First-principles data

1. Sn2Au3Mg8 in Cmmm: DFT (r2SCAN) free-carrier plasma frequency 4.12 eV, root-mean-square Fermi velocity 7.94 ×10⁵ m/s, figure of merit ρ0λ 24.0 ×10⁻¹⁶ Ω m², lowest plasma frequency ωp 3.46 eV, highest plasma frequency ωp in any direction 4.44 eV, ρλ product along the best axis 20.5 ×10⁻¹⁶ Ω m²
2. Al14Sr13 in C2/m: DFT (r2SCAN) free-carrier plasma frequency 1.36 eV, root-mean-square Fermi velocity 2.34 ×10⁵ m/s, figure of merit ρ0λ 67.2 ×10⁻¹⁶ Ω m², lowest plasma frequency ωp 1.14 eV, highest plasma frequency ωp in any direction 1.70 eV, ρλ product along the best axis 45.3 ×10⁻¹⁶ Ω m²
3. CuIr2Ti in P4/mmm: DFT (r2SCAN) free-carrier plasma frequency 4.46 eV, root-mean-square Fermi velocity 3.74 ×10⁵ m/s, figure of merit ρ0λ 10.9 ×10⁻¹⁶ Ω m², lowest plasma frequency ωp 3.20 eV, highest plasma frequency ωp in any direction 4.97 eV, ρλ product along the best axis 8.79 ×10⁻¹⁶ Ω m²
4. RuTi2 in Cmcm: DFT (r2SCAN) free-carrier plasma frequency 4.01 eV, root-mean-square Fermi velocity 3.60 ×10⁵ m/s, figure of merit ρ0λ 11.9 ×10⁻¹⁶ Ω m², lowest plasma frequency ωp 3.61 eV, highest plasma frequency ωp in any direction 4.43 eV, ρλ product along the best axis 9.19 ×10⁻¹⁶ Ω m²
5. Zr2Mg7 in P-31m: DFT (r2SCAN) free-carrier plasma frequency 2.57 eV, root-mean-square Fermi velocity 3.51 ×10⁵ m/s, figure of merit ρ0λ 29.2 ×10⁻¹⁶ Ω m², lowest plasma frequency ωp 2.57 eV, highest plasma frequency ωp in any direction 2.58 eV, ρλ product along the best axis 25.1 ×10⁻¹⁶ Ω m²
6. La6SrTe8 in Fm-3m: r2SCAN+rVV10 free-carrier plasma frequency 3.46 eV, root-mean-square Fermi velocity 6.79 ×10⁵ m/s, figure of merit ρ0λ 28.7 ×10⁻¹⁶ Ω m²
7. PdRu4Y5 in P4/mmm: DFT (r2SCAN) free-carrier plasma frequency 5.11 eV, root-mean-square Fermi velocity 6.40 ×10⁵ m/s, figure of merit ρ0λ 12.7 ×10⁻¹⁶ Ω m², lowest plasma frequency ωp 4.86 eV, highest plasma frequency ωp in any direction 5.23 eV, ρλ product along the best axis 11.8 ×10⁻¹⁶ Ω m²
8. SnIn2 in I4/mmm: DFT (r2SCAN) free-carrier plasma frequency 9.21 eV, root-mean-square Fermi velocity 13.8 ×10⁵ m/s, figure of merit ρ0λ 8.37 ×10⁻¹⁶ Ω m², lowest plasma frequency ωp 8.88 eV, highest plasma frequency ωp in any direction 9.37 eV, ρλ product along the best axis 8.09 ×10⁻¹⁶ Ω m²